Calculated properties

Task: estimate the PET-OMat-S (machine-learned potential) result for MgNi<sub>5</sub>Al<sub>2</sub> (No. 139).
Answer: cell volume per atom 12.0 Å³/atom

Task: estimate the DFT-PBEsol result for Ga<sub>3</sub>AlNP<sub>3</sub> (No. 38).
Answer: cell volume per atom 17.5 Å³/atom

Q: What does DFT-r2SCAN give for ordered Zr<sub>0.75</sub>Ti<sub>0.25</sub>O<sub>2</sub> (No. 215) (biaxially strained by +2.4% in the (001) plane) (remark: doubtful)?
A: The effective mass of electrons is 2.32 m_e.

Task: estimate the DFT-HSE06 result for K<sub>2</sub>HgSiTe<sub>4</sub> (No. 121).
Answer: calculated electronic band gap 1.57 eV

Task: estimate the DFT-r2SCAN result for Al<sub>6</sub>N<sub>2</sub>P<sub>3</sub>As (No. 156).
Answer: E<sub>f</sub> -0.70 eV atom⁻¹

Task: estimate the DFT-HSE06 result for Ag2CdGeS2Se2 (Fmm2).
Answer: calculated min. direct gap 1.141 eV

Task: estimate the BEEF-vdW result for BaCaCd2Bi4 (Imma) (remark: doubtful).
Answer: average DOS within approximately ±0.4 eV of the Fermi level 0.314 states/eV per atom

Task: estimate the rVV10 result for COTe (No. 160) (P = 2 GPa).
Answer: lowest ω<sub>opt</sub>(Γ) (< 0 if imaginary) 107.4 cm-1